Simulation summary

a (0001)-oriented CmCl3 surface (P63/m, No. 176) (4.1 Å thick) was studied in r2SCAN, where its surface energy per unit area equals 0.11 J m⁻².

a (1 1 0)-oriented Ga2PBi surface (I-42d, No. 122) (4.2 Å thick) was studied in HISS (remark: doubtful: it includes the strain energy of another functional's geometry), where its surface energy per unit area equals 0.45 J m⁻².

Within r²SCAN+SOC, a (1 0 0)-oriented Ta8Sn surface (I4/mmm, No. 139) (4.9 Å thick) (remark: doubtful: it includes the strain energy of another functional's geometry) is found to have a surface energy per unit area of 3.11 J m⁻².

a (1 0 0)-oriented RhPt8Pd2 surface (C2/m, No. 12) (6.8 Å thick) was studied in r²SCAN+SOC (remark: doubtful: it includes the strain energy of another functional's geometry), where its surface energy per unit area equals 1.93 J m⁻².

Within PBEsol, the (10-10) surface of ScIrSn (P-62m) (13.0 Å film) is found to have a surface energy per unit area of 1.67 J m⁻².

a (0001)-oriented CsMo3S3 surface (P63/m, No. 176) (11.0 Å thick) was studied in r²SCAN+rVV10, where its surface energy per unit area equals 1.09 J m⁻².

a (1 0 0)-oriented AgCu2Al surface (Pmmn, No. 59) (8.6 Å thick) was studied in r2SCAN, where its surface energy per unit area equals 1.29 J m⁻².

Within PBEsol, a (1 0 0)-oriented Ga2STe2 surface (Imm2, No. 44) (12.3 Å thick) is found to have a surface energy per unit area of 0.38 J m⁻².

The (11-20) surface of Co2BiO6 (P-31m) (9.7 Å film) was studied in PET-OMat-S (machine-learned potential), where its surface energy per unit area equals 0.87 J m⁻².

Within HSE06, the (11-20) surface of MgY2S3 (P-3m1) (7.6 Å film) (remark: doubtful: it includes the strain energy of another functional's geometry) is found to have a surface energy per unit area of 1.03 J m⁻².

The (110) surface of CoNiCu3Al5 (P4mm) (8.2 Å film) was studied in HSE06 (remark: doubtful: it includes the strain energy of another functional's geometry), where its surface energy per unit area equals 1.37 J m⁻².

a (1 0 1)-oriented Tl2MnCl2Br4 surface (I4/mmm, No. 139) (5.7 Å thick) was studied in PBEsol+SOC (remark: doubtful: it includes the strain energy of another functional's geometry), where its surface energy per unit area equals 0.05 J m⁻².

Within r2SCAN, a (0 1 0)-oriented Pb4SnSe2Te3 surface (Imm2, No. 44) (9.5 Å thick) is found to have a surface energy per unit area of 0.21 J m⁻².

Within HSE06, a (1 0 0)-oriented YbRu2Ge2 surface (I4/mmm, No. 139) (6.3 Å thick) (remark: doubtful: it includes the strain energy of another functional's geometry) is found to have a surface energy per unit area of 1.88 J m⁻².

a (11-20)-oriented RhSn surface (P63/mmc, No. 194) (7.8 Å thick) was studied in r2SCAN, where its surface energy per unit area equals 1.43 J m⁻².

a (11-20)-oriented Pd2CuAl3 surface (P-3m1, No. 164) (6.4 Å thick) was studied in PBEsol, where its surface energy per unit area equals 1.37 J m⁻².

a (1 1 0)-oriented Ru2CoCuAl2 surface (P4/mmm, No. 123) (8.2 Å thick) was studied in LDA (remark: doubtful: it includes the strain energy of another functional's geometry), where its surface energy per unit area equals 2.58 J m⁻².

a (0 0 1)-oriented LiCaAs surface (Pnma, No. 62) (7.8 Å thick) was studied in PET-OMAD-S (machine-learned potential), where its surface energy per unit area equals 0.80 J m⁻².

a (1 0 0)-oriented Hf5N4 surface (I4/m, No. 87) (14.2 Å thick) was studied in r2SCAN, where its surface energy per unit area equals 2.27 J m⁻².

a (1 1 0)-oriented B2 iron monosilicide surface (13.5 Å thick) was studied in PBEsol, where its surface energy per unit area equals 2.00 J m⁻².

Within HISS, a (1 0 0)-oriented CrRu3 surface (Imm2, No. 44) (5.3 Å thick) (remark: doubtful: it includes the strain energy of another functional's geometry) is found to have a surface energy per unit area of 3.26 J m⁻².

Within HSE06, a (0 1 0)-oriented PtPd5 surface (C2/m, No. 12) (12.4 Å thick) (remark: doubtful: it includes the strain energy of another functional's geometry) is found to have a surface energy per unit area of 1.59 J m⁻².

Within LDA, a (1 0 0)-oriented stannite Cu2CdSiTe4 surface (I-42m, No. 121) (15.2 Å thick) (remark: doubtful: it includes the strain energy of another functional's geometry) is found to have a surface energy per unit area of 0.78 J m⁻².

Within PBEsol, a (1 1 0)-oriented Ta3Nb2W5 surface (P2/m, No. 10) (7.1 Å thick) is found to have a surface energy per unit area of 3.51 J m⁻².

a (11-20)-oriented MgCd2ZnSe4 surface (P3m1, No. 156) (10.5 Å thick) was studied in PBEsol, where its surface energy per unit area equals 0.32 J m⁻².

a (11-20)-oriented Mg4IrPdIn2 surface (P-6m2, No. 187) (4.6 Å thick) was studied in LDA (remark: doubtful: it includes the strain energy of another functional's geometry), where its surface energy per unit area equals 1.12 J m⁻².

Within HSE06, a (11-20)-oriented BaGaGeH surface (P3m1, No. 156) (4.3 Å thick) is found to have a surface energy per unit area of 0.70 J m⁻².

a (1 0 0)-oriented Sr4Bi2O surface (I4mm, No. 107) (7.5 Å thick) was studied in PBEsol, where its surface energy per unit area equals 0.77 J m⁻².

Within r2SCAN, a (11-20)-oriented SnSi8C surface (R3m, No. 160) (3.8 Å thick) (remark: doubtful: it includes the strain energy of another functional's geometry) is found to have a surface energy per unit area of 0.73 J m⁻².

a (1 1 0)-oriented SrLa2 surface (I4/mmm, No. 139) (10.6 Å thick) was studied in r2SCAN, where its surface energy per unit area equals 0.60 J m⁻².

Within PBEsol, a (0 0 1)-oriented BaMgS2 surface (Pnma, No. 62) (13.8 Å thick) is found to have a surface energy per unit area of 0.58 J m⁻².

Within HISS, a (0 0 1)-oriented TaPt2 surface (Pnma, No. 62) (17.0 Å thick) (remark: doubtful: it includes the strain energy of another functional's geometry) is found to have a surface energy per unit area of 2.26 J m⁻².